r2SCAN predicts that Ta5Cr (P-3m1, No. 164) has a wavenumber of the lowest-lying optical phonon at the Brillouin zone centre (negative if imaginary) of 103.9 cm-1.

MACE-MPA-0 (machine-learned potential) gives Ni2Co3 (R-3m, No. 166) a V/N of 10.9 A^3/atom.

r2SCAN predicts that Zr3S3Se2Te (P3m1, No. 156) (remark: doubtful: it includes the strain energy of another functional's geometry) has a ΔEf of -1.59 eV atom⁻¹.

HSE06 gives BeZn4Se3Te2 (Imm2, No. 44) a calculated Eg (direct) of 2.212 eV.

HSE06 gives AgMnAlTe3 (Cm, No. 8) (remark: not the ground state) a wavenumber of the lowest-lying optical phonon at the Brillouin zone centre (negative if imaginary) of 35.01 cm-1.

PET-OMat-S (machine-learned potential) predicts that Ca2CoO3 (P-3m1, No. 164) has a polycrystalline shear modulus in the Voigt-Reuss-Hill approximation of 60.42 GPa, an E_VRH of 155.1 GPa, a C11 of 201.8 GPa, a C12 of 97.15 GPa, a C13 of 66.30 GPa and a C33 of 211.6 GPa.

HSE06 gives Zr2NbC2 (C2/c, No. 15) (at the lattice parameters of Ta2NbC2) a calculated VBM–CBM gap of 0.00 eV.

PBEsol gives ScTlSnBr6 (P312, No. 149) (remark: without LO-TO splitting) a highest optical phonon frequency at Γ of 228 cm-1.

HSE06 gives Cs2GaScO4 (P2/m, No. 10) an incompressibility of 105 GPa.

PET-OMat-S (machine-learned potential) gives Nb5Cu (Cmmm, No. 65) a wavenumber of the lowest-lying optical phonon at the Brillouin zone centre (negative if imaginary) of 103.1 cm-1.

PBEsol gives ordered HgS0.25Te0.75 (R3m, No. 160) (remark: without LO-TO splitting) a highest optical phonon frequency at Γ of 238 cm-1.

HSE06 predicts that Pb2BiNbO6 (P4/mmm) has a ΔEf of -1.36 eV atom⁻¹.